DFT results

* Pd₅InAs (P4/mmm, no. 123), (101) face: DFT (PBEsol) work function φ 4.56 eV
* VBe₁₆Sn₇Ge₈As₃₂ (P4̄, no. 81): DFT (r2SCAN) density 4.98 g/cc, energy relative to competing phases 33 meV per atom, cohesive energy E_c 3.53 eV per atom, total density of states (TDOS) at E_F 0.00 per eV per atom